DFT results

- clean W(110), reaction MoCl5 → MoCl5* (between the inhibitors) at a full inhibitor layer of butanethiol (bound by BuSH → C4H9S* + ½ H2; 6.1 per nm²), less one molecule per cell,, A = 1.48 nm², P = 10 Pa: transition-state theory on rev-vdW-DF2//r²SCAN+rVV10 (remark: not checked against measurements; from a constrained structure, not a true saddle; the inhibitors move aside, over an unknown barrier; the reference layer relaxed to a lower form; the top may be a constrained point on the way into the layer; with estimated vibrations) log10 of the back-reaction rate constant in s⁻¹ at 400 °C -8.1, log10 of the fraction of impinging molecules that react at 400 °C 0.0
- TiN(111), with a full layer of NH in the places of the next N, tricarbonyl(trimethylenemethane)ruthenium adsorbed, 0.93 nm² cell: transition-state theory on optB88-vdW//r²SCAN+rVV10 (remark: not checked against measurements) base-10 logarithm of the rate constant for desorption of the intact molecule in s⁻¹ at 150 °C 11.4, base-10 logarithm of the rate constant for desorption of the intact molecule in s⁻¹ at 250 °C 12.4
- a-HfO2 (6.7 OH/nm²), Hf(NO3)4 adsorbed on a full inhibitor layer of acetic acid (bound by AcOH + OH* → C2H3O2* + H2O; 6.7 per nm²), 1.19 nm² surface unit cell: transition-state theory on r²SCAN+rVV10 (remark: not checked against measurements; one patch of a glass that a learned potential made; with estimated vibrations) kB T² d ln k_des/dT for molecular desorption at 250 °C 1.64 eV, log10 of the pre-exponential factor for molecular desorption in s⁻¹ at 250 °C 19.8, base-10 logarithm of the rate constant for desorption of the intact molecule in s⁻¹ at 150 °C 0.3, base-10 logarithm of the rate constant for desorption of the intact molecule in s⁻¹ at 250 °C 4.0, base-10 logarithm of the rate constant for desorption of the intact molecule in s⁻¹ at 350 °C 6.6
- a-SiO2 (4.1 OH/nm²), reaction Mo(MeCp)(CO)2(NO) → Mo(MeCp)(CO)(NO)* + CO (Mo(MeCp)(CO)2(NO) = dicarbonyl(methylcyclopentadienyl)(nitrosyl)molybdenum) at a full inhibitor layer of bis(dimethylamino)dimethylsilane (bound by SiMe2(NMe2)2 + H* → SiC4H12N* + C2H7N; 2.1 per nm²), A = 1.45 nm², P = 10 Pa: transition-state theory on optB88-vdW//r²SCAN+rVV10 (remark: not checked against measurements; an unconfirmed saddle; one patch of a glass that a learned potential made; the slab has a lower form; with estimated vibrations) log10(k/s⁻¹) from the adsorbed state at 250 °C -9.3
- clean Ru(0001), reaction HfCp2Me2 → Hf(C5H5)Me2* + C5H5* (HfCp2Me2 = bis(cyclopentadienyl)dimethylhafnium) at a full inhibitor layer of acetic acid (bound by AcOH → C2H3O2* + ½ H2; 7.6 per nm²), less one molecule per cell,, 1.57 nm² surface unit cell: rev-vdW-DF2//r²SCAN+rVV10 (remark: not checked against measurements; a surface atom is drawn up, over an unknown barrier; from a constrained structure, not a true saddle; its electronic state is in doubt) transition-state energy referenced to the reactants at infinite separation 6.06 eV, surface reaction barrier starting from the adsorbed state 6.48 eV
- bare Mo(110), (cyclopentadienyl)indium adsorbed on a full inhibitor layer of aniline (bound by aniline → C6H6N* + ½ H2; 2.6 per nm²), less one molecule per cell,, 1.54 nm² cell, gas at 10 Pa: transition-state theory on optB88-vdW//r²SCAN+rVV10 (remark: not checked against measurements; with estimated vibrations) log10 of the equilibrium fractional coverage of the molecular (non-dissociated) precursor state at 250 °C, ignoring its reactions 0.0
- a-Si3N4 with 4.3 NH2/nm² and 4.3 NH/nm², reaction N-H* + Ru(EtCp)2 → N-Ru(EtCp)* + EtCpH (Ru(EtCp)2 = bis(ethylcyclopentadienyl)ruthenium) at a full inhibitor layer of phenol (bound by phenol → C6H5O* + H*; 1.7 per nm²), A = 1.16 nm², P = 10 Pa: transition-state theory on ωB97M-V//r²SCAN+rVV10 (remark: not checked against measurements; its edge-sharing tetrahedra may be unusually reactive; one patch of a glass that a learned potential made; the slab has a lower form; with estimated vibrations) Arrhenius Ea of the reaction from the adsorbed state at 250 °C 3.15 eV, log10(k/s⁻¹) from the adsorbed state at 250 °C -17.4, log10 of the back-reaction rate constant in s⁻¹ at 250 °C 6.1, Ea for desorption of the gaseous product (Arrhenius, 250 °C) 0.59 eV, log10 of the desorption rate constant of the gaseous product in s⁻¹ at 250 °C 12.7, log10 of the fraction of impinging molecules that react at 250 °C -25.1
- clean Cu(100), reaction Ru(EtCp)2 → C14H17Ru* + H* (by C-H scission; Ru(EtCp)2 = bis(ethylcyclopentadienyl)ruthenium) at a full inhibitor layer of (dimethylamino)trimethylsilane (bound by SiMe3(NMe2) → SiC5H14N* + ½ H2; 2.0 per nm²), less one molecule per cell,, A = 1.01 nm², P = 10 Pa: transition-state theory on rev-vdW-DF2//r²SCAN+rVV10 (remark: not checked against measurements; assumes that the H is carried off; crowded by its periodic images; with estimated vibrations) log10 of the net turnover frequency in s⁻¹ at 150 °C, neglecting competing reactions -3.6, log10 of the net turnover frequency in s⁻¹ at 250 °C, neglecting competing reactions -3.0, log10 of the net turnover frequency in s⁻¹ at 350 °C, neglecting competing reactions -2.6
- amorphous Al2O3 with 7.2 OH per nm², carrying the product of O-H* + MoO2Br2 → O-MoO2Br* + HBr, reaction MoO2Br* + H2 → MoHO2* + HBr, 1.11 nm² surface unit cell: HSE06-D3(BJ)//r²SCAN+rVV10 (remark: not checked against measurements; one patch of a glass that a learned potential made; the slab has a lower form) surface reaction barrier starting from the adsorbed state 1.66 eV, transition-state energy referenced to the reactants at infinite separation 1.53 eV, reaction energy from the separated reactants to the adsorbed products 0.95 eV, energy of the separated products relative to the separated reactants 1.35 eV, energy of desorption of the volatile product 0.40 eV
- a-MoO3 surface (4.1 OH nm⁻²) representing the native oxide of molybdenum, reaction Ru(tmm)(CO)3 → Ru(tmm)(CO)2* + CO (Ru(tmm)(CO)3 = tricarbonyl(trimethylenemethane)ruthenium) at a full inhibitor layer of ethanol (bound by EtOH + OH* → C2H5O* + H2O; 3.4 per nm²), less one molecule per cell,, A = 1.46 nm², P = 10 Pa: transition-state theory on optB88-vdW//r²SCAN+rVV10 (remark: not checked against measurements; from a constrained structure, not a true saddle; one patch of a glass that a learned potential made; with estimated vibrations) log10(k/s⁻¹) from the adsorbed state at 250 °C -0.2
- AlN(0001), with NH2 on three in four of the top Al atoms and NH3 on the rest, carrying the product of Mo(MeCp)(CO)2(NO) → Mo(MeCp)(CO)(NO)* + CO, H2 adsorbed, A = 1.00 nm², P = 10 Pa: transition-state theory on rev-vdW-DF2//r²SCAN+rVV10 (remark: not checked against measurements; the polar slab has an unscreened field) log10 of the equilibrium fractional coverage of the molecular (non-dissociated) precursor state at 250 °C, ignoring its reactions -7.1
- Si(100)-(2×1) with Cl-Si-Si-Cl surface dimers (one Cl per dimer atom), bis(cyclopentadienyl)ruthenium adsorbed, A = 1.18 nm², P = 10 Pa: transition-state theory on rev-vdW-DF2//r²SCAN+rVV10 (remark: not checked against measurements) log10 of the equilibrium fractional coverage of the molecular (non-dissociated) precursor state at 250 °C, ignoring its reactions -8.6
- Si0.5Ge0.5(100)-(2×1):H (1 H per dimer atom), reaction GeCl4 → GeCl3* + Cl* (opening one of the surface's Si-Ge bonds), 1.22 nm² surface unit cell: r²SCAN+rVV10 (remark: one random arrangement of the alloy; other bonds change too) r(Ge–Ge) of the bond formed, in the product 2.42 Å, length of the new Cl-Si bond in the product 2.18 Å